At the r2SCAN+rVV10 level, Ta7Se12 (#12) shows a mean Bader basin volume V_Bader of Ta of 14.3 Å³ and a mean Bader basin volume V_Bader of Se of 25.0 Å³. According to r2SCAN, Y2Mg3Ag4 (#164) has a mean Bader basin volume V_Bader of Y of 16.9 Å³, a mean Bader basin volume V_Bader of Mg of 9.0 Å³ and a mean Bader basin volume V_Bader of Ag of 32.9 Å³. At the r2SCAN level, Sr2NiPdIn4 (#38) shows a mean Bader basin volume V_Bader of Sr of 20.0 Å³, a mean Bader basin volume V_Bader of Ni of 19.2 Å³, a mean Bader basin volume V_Bader of Pd of 24.5 Å³ and a mean Bader basin volume V_Bader of In of 27.4 Å³. At the r2SCAN level, Nb5Pt4Cu (#123) shows a mean Bader basin volume V_Bader of Nb of 13.6 Å³, a mean Bader basin volume V_Bader of Pt of 19.0 Å³ and a mean Bader basin volume V_Bader of Cu of 14.8 Å³. At the r2SCAN level, SrAl4 (#139) shows a mean Bader basin volume V_Bader of Sr of 19.8 Å³ and a mean Bader basin volume V_Bader of Al of 22.9 Å³. According to r2SCAN+rVV10, AgIn2Po3I (#8) has a mean Bader basin volume V_Bader of Ag of 26.6 Å³, a mean Bader basin volume V_Bader of In of 26.8 Å³, a mean Bader basin volume V_Bader of Po of 45.9 Å³ and a mean Bader basin volume V_Bader of I of 49.8 Å³. According to r2SCAN, Hf2ZrInC (P4/mmm) has a mean Bader basin volume V_Bader of Hf of 16.4 Å³, a mean Bader basin volume V_Bader of Zr of 15.7 Å³, a mean Bader basin volume V_Bader of In of 29.4 Å³ and a mean Bader basin volume V_Bader of C of 14.6 Å³. At the r2SCAN level, MgB9N (R-3m) shows a mean Bader basin volume V_Bader of Mg of 5.6 Å³, a mean Bader basin volume V_Bader of B of 7.5 Å³ and a mean Bader basin volume V_Bader of N of 13.2 Å³. According to r2SCAN, Ta2Pt3Zn (#123) has a mean Bader basin volume V_Bader of Ta of 13.2 Å³, a mean Bader basin volume V_Bader of Pt of 18.6 Å³ and a mean Bader basin volume V_Bader of Zn of 10.6 Å³. According to r2SCAN, ordered ZnIn0.5Ga1.5 (#12) has a mean Bader basin volume V_Bader of Zn of 16.8 Å³, a mean Bader basin volume V_Bader of In of 26.3 Å³ and a mean Bader basin volume V_Bader of Ga of 19.3 Å³. According to r2SCAN, TiWRh6 (P-6m2) has a mean Bader basin volume V_Bader of Ti of 8.9 Å³, a mean Bader basin volume V_Bader of W of 13.2 Å³ and a mean Bader basin volume V_Bader of Rh of 15.0 Å³. According to r2SCAN+rVV10, Cs2Ca2US6 (#12) has a mean Bader basin volume V_Bader of Cs of 37.4 Å³, a mean Bader basin volume V_Bader of Ca of 13.5 Å³, a mean Bader basin volume V_Bader of U of 17.3 Å³ and a mean Bader basin volume V_Bader of S of 33.9 Å³.